Calculated properties

Calculations on an O atom (neighbours Ga at 1.89 Å (which has 4 O), Zn at 2.01 Å (5 O), Zn at 2.12 Å (5 O), In at 2.27 Å (6 O); 2.49 Å from the defect) at interstitial H (charge 0; as H on metal; nearest metals Zn at 1.7 Å, Zn at 2.3 Å, In at 2.7 Å, Ga at 2.7 Å and Zn at 3.0 Å) in non-crystalline In–Ga–Zn oxide with [In]:[Ga]:[Zn] = 1:1:2 with HSE06 on r2SCAN geometries (remark: a learned potential made the glass; this form is never the stable one in HSE06) yield an isotropic ¹⁷O hyperfine coupling of -28.7 MHz, a principal ¹⁷O hyperfine value (smallest in size) of -15.3 MHz, a principal ¹⁷O hyperfine value (middle in size) of -15.5 MHz and a principal ¹⁷O hyperfine value (largest in size) of -55.4 MHz.
Calculations on gaseous PHF⁺ (singlet, cation of: fluorohydridophosphorus) with ωB97X-D3(BJ) yield a zero-point energy of 0.277 eV.
Calculations on gaseous TaO(NH2)⁺ (doublet, cation of: amidooxotantalum) with ωB97X-D3(BJ) yield a Ta-O distance of 1.669 Å, a Ta-N distance of 1.900 Å and a N-Ta-O angle of 100 degrees.
With scalar-relativistic r2SCAN, we obtain for the sulfur–titanium neutral-atom pair in isolation (different orbitals for different spins, lowest state found) a net number of unpaired spins (0.15 Å apart) of 0.00, a net number of unpaired spins (0.2 Å apart) of 0.00, a net number of unpaired spins (0.25 Å apart) of 0.00, a net number of unpaired spins (0.3 Å apart) of 2, a net number of unpaired spins (0.35 Å apart) of 0.00 and a net number of unpaired spins (0.4 Å apart) of 0.00.